EuCuOSe (space group P4/nmm), (001) face, terminated by half a plane of Se, with Eu beneath
functional: DFT (r2SCAN)
vacuum work function: 5.41 eV

lanthanum nickel ruthenium boride (LaNiRuB2) (space group I-4m2), (101) face, B-terminated, with Ru beneath
functional: DFT (r2SCAN)
vacuum work function: 4.63 eV

Heusler Fe2VGa, (100) face, terminated by half a plane of Fe, with VGa beneath
functional: DFT (r2SCAN)
vacuum work function: 3.98 eV

intermetallic YRhIr (space group Imma), (101) face, Y-terminated, with Rh2Ir beneath
functional: DFT (r2SCAN)
vacuum work function: 2.24 eV

Ca2PdGe3 (space group P6/mmm), (10-10) surface, ending in 2 Ca over PdGe
functional: DFT (r2SCAN)
vacuum work function: 2.73 eV

hafnium aluminum carbide (Hf2Al4C5) (space group R-3m), (10-11) face, C-terminated, with Hf beneath
functional: DFT (r2SCAN)
vacuum work function: 4.34 eV

C15 HfFe2 (space group Fd-3m), (111) surface, ending in half a plane of Hf over Fe
functional: DFT (r2SCAN)
vacuum work function: 3.88 eV

Ca2Zn6Ga (space group P-3m1), (10-10) surface, ending in Zn over Ca
functional: DFT (r2SCAN)
vacuum work function: 2.89 eV

rock salt LaP (space group Fm-3m), (110) face, LaP-terminated, with LaP beneath
functional: r²SCAN+rVV10
vacuum work function: 3.35 eV

Cu2HgSnSe2S2 (space group C2), (110) surface, ending in Hg over Se
functional: DFT (r2SCAN)
vacuum work function: 5.42 eV

yttrium boride (YB12) (space group Fm-3m), (100) face, terminated by 4 B, with 4 B beneath
functional: DFT (r2SCAN)
vacuum work function: 5.13 eV
experiment: YB12 (Fm-3m): work function = 4.59 eV (298 K)

intermetallic CaPdIn4 (space group Cmcm), (010) face, terminated by half a plane of In, with In beneath
functional: DFT (r2SCAN)
vacuum work function: 4.12 eV

intermetallic CaNiGa6 (space group P4/mmm), (100) face, CaNiGa2-terminated, with 4 Ga beneath
functional: DFT (r2SCAN)
vacuum work function: 3.82 eV

iron nitride (FeN) (space group F-43m), (331) face, Fe-terminated, with N beneath
functional: DFT (r2SCAN)
vacuum work function: 4.11 eV

Ti2Ge3Si (space group Pmma), (100) surface, ending in Ti2Ge3Si over Ti2Ge3Si
functional: DFT (r2SCAN)
vacuum work function: 4.44 eV

intermetallic La2RhAu (space group Amm2), (111) face, Au-terminated, with La beneath
functional: DFT (r2SCAN)
vacuum work function: 2.96 eV